Simulation summary

Compound; Case; Functional; Remark; Result
amorphous Al₂O₃ with 7.2×10¹⁴ OH/cm²; "reaction Mo(cht)(CO)3 → Mo(cht)(CO)2* + CO (Mo(cht)(CO)3 = tricarbonyl(cycloheptatriene)molybdenum) at a full inhibitor layer of acetylacetone (enol) (bound by Hacac + OH* → C5H7O2* + H2O; 3.6 per nm²), less one molecule per cell,, 1.11 nm² surface unit cell, gas-phase pressure of 10 Pa"; transition-state theory on rev-vdW-DF2//r²SCAN+rVV10; "not checked against measurements; a lower path may exist; an unconfirmed saddle; one patch of a glass that a learned potential made; the slab has a lower form; with estimated vibrations"; "log10(r_net / s⁻¹) per site at 150 °C, competing reactions neglected -31.5; log10(r_net / s⁻¹) per site at 250 °C, competing reactions neglected -25.9; log10(r_net / s⁻¹) per site at 350 °C, competing reactions neglected -22.1"
amorphous SiO₂ with 4.1×10¹⁴ OH/cm²; "reaction O-H* + Ru(tmm)(CO)3 → O-Ru(CO)3(tmm·H)* (Ru(tmm)(CO)3 = tricarbonyl(trimethylenemethane)ruthenium) at a full inhibitor layer of butylphosphonic acid (bound by BuPO3H2 + OH* → PC4H10O3* + H2O; 3.4 per nm²), less one molecule per cell,, 1.45 nm² surface unit cell, gas-phase pressure of 10 Pa"; transition-state theory on optB88-vdW//r²SCAN+rVV10; "not checked against measurements; one patch of a glass that a learned potential made; the product can fall back, so it assumes a further step that takes 1 s; the slab has a lower form; with estimated vibrations"; "log10(r_net / s⁻¹) per site at 150 °C, competing reactions neglected -13.2; log10(r_net / s⁻¹) per site at 250 °C, competing reactions neglected -13.4; log10(r_net / s⁻¹) per site at 350 °C, competing reactions neglected -13.6"
clean Cu(111) surface; "reaction [C2H5O]* + RuCp2 → C5H5* + [C2H5O]Ru(C5H5) (RuCp2 = bis(cyclopentadienyl)ruthenium) at a full inhibitor layer of ethanol (bound by EtOH → C2H5O* + ½ H2; 4.7 per nm²), 1.48 nm² surface unit cell, gas-phase pressure of 10 Pa"; transition-state theory on rev-vdW-DF2//r²SCAN+rVV10; "not checked against measurements; a lower path may exist; an inhibitor lifts off the surface, over an unknown barrier; from a constrained structure, not a true saddle; the true top may be higher; with estimated vibrations"; "log10(r_net / s⁻¹) per site at 150 °C, competing reactions neglected -29.3; log10(r_net / s⁻¹) per site at 250 °C, competing reactions neglected -23.6; log10(r_net / s⁻¹) per site at 350 °C, competing reactions neglected -19.8"
clean Ru(0001) surface; "reaction [C5H5N]* + Ru(dmbd)(CO)3 → [C5H5N]Ru(dmbd)(CO)2* + CO (Ru(dmbd)(CO)3 = tricarbonyl(2,3-dimethylbutadiene)ruthenium) at a full inhibitor layer of pyridine (bound by pyridine → pyridine*; 2.5 per nm²), 1.57 nm² surface unit cell, gas-phase pressure of 10 Pa"; transition-state theory on r²SCAN+rVV10; "not checked against measurements; from a constrained structure, not a true saddle; with estimated vibrations"; "log10(r_net / s⁻¹) per site at 150 °C, competing reactions neglected -13.4; log10(r_net / s⁻¹) per site at 250 °C, competing reactions neglected -11.4; log10(r_net / s⁻¹) per site at 350 °C, competing reactions neglected -10.0"
amorphous WO3 with 4.1 OH per nm² (a model of tungsten's native oxide); reaction HfI4 → HfI3* + I*, 1.46 nm² cell, gas at 10 Pa; transition-state theory on rev-vdW-DF2//r²SCAN+rVV10; "this method missed its lab check on sticking probabilities; from a constrained structure, not a true saddle; one patch of a glass that a learned potential made; the product can fall back, so it assumes a further step that takes 1 s; with estimated vibrations"; "log10(r_net / s⁻¹) per site at 150 °C, competing reactions neglected -2.1; log10(r_net / s⁻¹) per site at 250 °C, competing reactions neglected -4.5; log10(r_net / s⁻¹) per site at 350 °C, competing reactions neglected -6.1; log10(r_net / s⁻¹) per site at 450 °C, competing reactions neglected -7.3"
amorphous HfO₂ with 6.7×10¹⁴ OH/cm²; "reaction [C6H6N]* + HfCp2Me2 → Me* + [C6H6N]Hf(C5H5)2Me (HfCp2Me2 = bis(cyclopentadienyl)dimethylhafnium) at a full inhibitor layer of aniline (bound by aniline + OH* → C6H6N* + H2O; 4.2 per nm²), 1.19 nm² surface unit cell, gas-phase pressure of 10 Pa"; transition-state theory on r²SCAN+rVV10; "not checked against measurements; one patch of a glass that a learned potential made; with estimated vibrations"; "log10(r_net / s⁻¹) per site at 150 °C, competing reactions neglected -23.9; log10(r_net / s⁻¹) per site at 250 °C, competing reactions neglected -19.8; log10(r_net / s⁻¹) per site at 350 °C, competing reactions neglected -17.0"
bare TiN(100); "reaction [C4H10O3Si]H* + Ru(EtCp)2 → [C4H10O3Si]Ru(EtCp)* + EtCpH (Ru(EtCp)2 = bis(ethylcyclopentadienyl)ruthenium) at a full inhibitor layer of butyltrihydroxysilane (bound by Si(nBu)(OH)3 → SiC4H11O3* + ½ H2; 5.6 per nm²), less one molecule per cell,, 1.78 nm² cell, gas at 10 Pa"; transition-state theory on rev-vdW-DF2//r²SCAN+rVV10; "not checked against measurements; from a constrained structure, not a true saddle; the final products' energy is unknown; with estimated vibrations"; "log10(r_net / s⁻¹) per site at 150 °C, competing reactions neglected -67.9; log10(r_net / s⁻¹) per site at 250 °C, competing reactions neglected -55.1; log10(r_net / s⁻¹) per site at 350 °C, competing reactions neglected -46.4"
clean W(110) surface; "reaction HfCp(OMe)3 → HfC8H12O3* + H* + H* (in which further bonds part too; HfCp(OMe)3 = (cyclopentadienyl)trimethoxohafnium), 1.13 nm² surface unit cell, gas-phase pressure of 10 Pa"; transition-state theory on r²SCAN+rVV10; "this method missed its lab check on sticking probabilities; other bonds change too; with estimated vibrations"; "log10(r_net / s⁻¹) per site at 150 °C, competing reactions neglected 4.1; log10(r_net / s⁻¹) per site at 250 °C, competing reactions neglected 4.1; log10(r_net / s⁻¹) per site at 350 °C, competing reactions neglected 4.1; log10(r_net / s⁻¹) per site at 450 °C, competing reactions neglected 4.0"
amorphous Ta2O5 with 4.7 OH per nm²; reaction Ru(acac)3 → Ru(acac)2* + acac* (Ru(acac)3 = tris(acetylacetonato)ruthenium), 1.27 nm² cell, gas at 10 Pa; transition-state theory on optB88-vdW//r²SCAN+rVV10; "r2SCAN+rVV10 missed its lab check on sticking probabilities; a lower path may exist; crowded by its periodic images; one patch of a glass that a learned potential made; other bonds change too; the product can fall back, so it assumes a further step that takes 1 s; the saddle may be that of another motion; the slab has a lower form; with estimated vibrations"; "log10(r_net / s⁻¹) per site at 150 °C, competing reactions neglected -21.5; log10(r_net / s⁻¹) per site at 250 °C, competing reactions neglected -17.3; log10(r_net / s⁻¹) per site at 350 °C, competing reactions neglected -15.7; log10(r_net / s⁻¹) per site at 450 °C, competing reactions neglected -15.9"
amorphous Si₃N₄, surface groups: 4.3 NH₂/nm² + 4.3 NH/nm²; "reaction [C2H3O2]* + MoO2(acac)2 → acac* + [C2H3O2]MoO2(acac) (MoO2(acac)2 = bis(acetylacetonato)dioxomolybdenum) at a full inhibitor layer of acetic acid (bound by AcOH + NH2* → C2H3O2* + NH3; 4.3 per nm²), less one molecule per cell,, 1.16 nm² surface unit cell, gas-phase pressure of 10 Pa"; transition-state theory on r²SCAN+rVV10; "not checked against measurements; a higher saddle may lie on the way; a structure isn't fully relaxed; crowded by its periodic images; from a constrained structure, not a true saddle; its edge-sharing tetrahedra may be unusually reactive; one patch of a glass that a learned potential made; the slab has a lower form; with estimated vibrations"; "log10(r_net / s⁻¹) per site at 150 °C, competing reactions neglected -32.0; log10(r_net / s⁻¹) per site at 250 °C, competing reactions neglected -26.6; log10(r_net / s⁻¹) per site at 350 °C, competing reactions neglected -23.0"
Si(100)-2×1:H, with a single H on every dimer atom; reaction Si-H* + Ge2H6 → Si-GeH2(GeH3)* + H2, 1.18 nm² surface unit cell, gas-phase pressure of 10 Pa; transition-state theory on HSE06-D3(BJ)//r²SCAN+rVV10; "r2SCAN+rVV10 missed its lab check on sticking probabilities; an upper limit; with estimated vibrations"; "log10(r_net / s⁻¹) per site at 150 °C, competing reactions neglected -21.1; log10(r_net / s⁻¹) per site at 250 °C, competing reactions neglected -16.9; log10(r_net / s⁻¹) per site at 350 °C, competing reactions neglected -14.0; log10(r_net / s⁻¹) per site at 450 °C, competing reactions neglected -11.8"
hydroxylated m-ZrO₂(1̄11) with 4.5 × 10¹⁴ bridging OH/cm²; "reaction [C4H11O3P]* + Ru(tmm)(CO)3 → [C4H11O3P]Ru(tmm)(CO)2* + CO (Ru(tmm)(CO)3 = tricarbonyl(trimethylenemethane)ruthenium) at a full inhibitor layer of butylphosphonic acid (bound by BuPO3H2 + OH* → PC4H10O3* + H2O; 4.5 per nm²), 1.33 nm² surface unit cell, gas-phase pressure of 10 Pa"; transition-state theory on optB88-vdW//r²SCAN+rVV10; "not checked against measurements; an unconfirmed saddle; the reference layer relaxed to a lower form; the separated products may be too high; with estimated vibrations"; "log10(r_net / s⁻¹) per site at 150 °C, competing reactions neglected -20.5; log10(r_net / s⁻¹) per site at 250 °C, competing reactions neglected -16.5; log10(r_net / s⁻¹) per site at 350 °C, competing reactions neglected -13.8"
clean Mo(110) surface; "reaction MoOF4 → MoOF3* + F* at a full inhibitor layer of bis(dimethylamino)dimethylsilane (bound by SiMe2(NMe2)2 → SiC6H17N2* + ½ H2; 2.0 per nm²), less one molecule per cell,, 1.54 nm² surface unit cell, gas-phase pressure of 10 Pa"; transition-state theory on r²SCAN+rVV10; "not checked against measurements; the product can fall back, so it assumes a further step that takes 1 s; with estimated vibrations"; "log10(r_net / s⁻¹) per site at 250 °C, competing reactions neglected 1.6; log10(r_net / s⁻¹) per site at 400 °C, competing reactions neglected 1.3; log10(r_net / s⁻¹) per site at 550 °C, competing reactions neglected 1.0"
AlN(0001) surface terminated by NH₂ on three quarters of the top Al and by NH₃ on the remaining quarter; reaction N-H* + MoOF4 → N-MoF4(OH)*, 1.00 nm² surface unit cell, gas-phase pressure of 10 Pa; transition-state theory on HSE06-D3(BJ)//r²SCAN+rVV10; "r2SCAN+rVV10 missed its lab check on sticking probabilities; a lower path may exist; includes a surface proton's move; other bonds change too; the polar slab has an unscreened field; the product can fall back, so it assumes a further step that takes 1 s; with estimated vibrations"; "log10(r_net / s⁻¹) per site at 150 °C, competing reactions neglected 1.5; log10(r_net / s⁻¹) per site at 250 °C, competing reactions neglected -1.3; log10(r_net / s⁻¹) per site at 350 °C, competing reactions neglected -3.1; log10(r_net / s⁻¹) per site at 450 °C, competing reactions neglected -4.5"
clean (100) surface of TiC; "reaction SiMe3(NMe2) → C5H14NSi* + H* (by C-H scission; SiMe3(NMe2) = (dimethylamino)trimethylsilane), 1.21 nm² surface unit cell, gas-phase pressure of 10 Pa"; transition-state theory on r²SCAN+rVV10; "this method missed its lab check on sticking probabilities; the product can fall back, so it assumes a further step that takes 1 s; with estimated vibrations"; "log10(r_net / s⁻¹) per site at 150 °C, competing reactions neglected -14.8; log10(r_net / s⁻¹) per site at 250 °C, competing reactions neglected -15.1; log10(r_net / s⁻¹) per site at 350 °C, competing reactions neglected -15.2; log10(r_net / s⁻¹) per site at 450 °C, competing reactions neglected -15.3"